[one-shot HSE06 on r2SCAN+rVV10 orbitals and geometries] antipolar Pbca HfO2 (010) slab in vacuum (6 cation layers), Miller indices referred to a 10.0 × 5.2 × 5.0 Å cell, clean surface (remark: this method missed its lab check; the k-mesh can miss a band edge): ionisation energy (from the bulk band edge, mean of both faces) = 10.05 eV
[r2SCAN+rVV10] vacuum-separated Hf0.5Zr0.5O2 (112) slab containing 7 cation planes and constructed from the tetragonal structure (space group P42/nmc), orientation given in the axes of a 3.6 × 3.6 × 5.2 Å cell, Hf planes alternating with Zr planes, both faces clean (remark: not checked against measurements; the film left that phase as it relaxed, and what it became depends on the search; the k-mesh can miss a band edge): ionisation energy (mean of both faces) = 6.51 eV, electron affinity (mean of both faces) = 2.54 eV, calculated band gap (counting any surface states) = 3.97 eV
[one-shot HSE06 on r2SCAN+rVV10 orbitals and geometries] vacuum-separated ZrO2 (112) slab containing 8 cation planes and constructed from the tetragonal structure (space group P42/nmc), indexed in a 3.6 × 3.6 × 5.2 Å basis, double-sided replacement of oxygen with NH, 1 per side per 37 Å² cell (remark: this method missed its lab check; it may have no barrier to the lower form; sensitive to the arrangement of H; only metastable; the k-mesh can miss a band edge): ionisation energy (from the bulk band edge, mean of both faces) = 7.87 eV
[one-shot HSE06 on r2SCAN+rVV10 orbitals and geometries] vacuum-separated ZrO2 (100) slab containing 6 cation planes and constructed from the non-centrosymmetric orthorhombic structure (space group Pca2_1), polar axis c, 1×2 cell, bare, doped with 1 Ti for Zr per 51 Å² cell, dopants in the second cation layer (remark: not checked against measurements; the doped film is only metastable; the k-mesh can miss a band edge): ionisation energy (face near the dopants) = 8.33 eV, ionisation energy (far face) = 8.34 eV, electron affinity (face near the dopants) = 3.21 eV, electron affinity (far face) = 3.23 eV, calculated band gap (counting any surface states) = 5.12 eV